A neutral S atom on Ge's site in H-covered Ge(111) (1.25 nm² cell) was studied in r²SCAN+rVV10 (remark: includes a rearrangement of the surface; the dopant has lost some of that site's bonds), where its mean length of the S atom's bonds to the host (in the top atomic layer) equals 2.42 Å.